First-principles data

According to PBEsol+DMFT at 300 K with a fixed double counting, paramagnetic, with an assumed rate for phonons, Sr$_{2}$MnRuO$_{6}$ (I4/m, #87) (double counting: fixed, bands: pbesol, kelvin: 300) has a DMFT-calculated dc resistivity in the PM phase at 300 K of 401 micro-ohm cm and a S(300 K) from paramagnetic DMFT of -18.6 μV/K.